Calculated properties

Q: What does DFT-r2SCAN give for Mn16SnGe (space group C2/m) (+1.2% uniaxial strain along [010]) (remark: doubtful: the average over energy may be far from the value at the Fermi level itself, and can even change the other way)?
A: The density of states within about 0.4 eV of the Fermi level is 1.066 states/eV per atom.

Task: estimate the PET-OMat-S (machine-learned potential) result for tetragonal Al3CoMn2 (space group #123) (biaxial ε∥ = +3%, (001) plane).
Answer: volume 13 Å³ per atom

Q: What does rSCAN give for Fe2TeS6 (space group P42/mnm)?
A: The net magnetic moment is 0.7 μB per atom.

Task: estimate the rVV10 result for MnNiGe (space group P63/mmc) (spins 90° spiral) (remark: doubtful).
Answer: energy relative to the parallel start 30.76 meV per Mn atom

Task: estimate the DFT-r2SCAN result for VGe2 (space group Fddd).
Answer: bulk modulus 141 GPa

Task: estimate the DFT-PBEsol result for cubic In3S4 (space group #227) (biaxial ε∥ = -1%, (001) plane).
Answer: density of states within about 0.4 eV of the Fermi level 0.326 states/eV per atom and mean in-plane stress, positive in tension -0.479 GPa

Task: estimate the PBEsol+U result for tetragonal CoUPbBaO6 (space group #129).
Answer: volume 15 Å³ per atom

Q: What does LC-ωPBE give for Nb2O5 (space group Pnma)?
A: The computed band gap is 9.8 eV.
In the lab, Nb2O5 (phase not stated) shows a band gap of 3.4 eV (approximate).

Task: estimate the DFT-PBEsol result for Na2MgZrSeS3 (space group Pm).
Answer: bulk modulus 50 GPa

Q: What does DFT-r2SCAN give for tetragonal Tl2TeCl4Br2 (space group #139) (cell parameters taken from Cs2TeCl4Br2)?
A: The computed band gap is 2.5 eV.

Q: What does DFT (LDA) give for trigonal SnSi2C3 (space group #156) (remark: doubtful: it includes the strain energy of another functional's geometry)?
A: The formation energy is 0.6 eV per atom.

Q: What does PET-OMAD-S (machine-learned potential) give for 36H-silicon carbide (uniaxial ε_[0001] = +4.5%, ε⊥ = 0)?
A: The energy relative to the unstrained cell is 31.74 meV/atom and the uniaxial stress, positive in tension is 21.02 GPa.

Q: What does GW (G0W0 from HSE06) give for rhombohedral CoLiSi2O6 (space group #146)?
A: The computed band gap is 5.7 eV.

Task: estimate the r2SCAN-L result for TlOCl (space group Pmmn).
Answer: computed band gap 0.9 eV

Task: estimate the DFT (LDA) result for trigonal TaZrSTe3 (space group #156).
Answer: density of states within about 0.2 eV of the Fermi level 0.673 states/eV per atom

Task: estimate the MACE-MPA-0 (machine-learned potential) result for InAl5As3Sb3 (space group P3m1).
Answer: lowest optical phonon at the zone centre (negative if imaginary) 32.32 cm⁻¹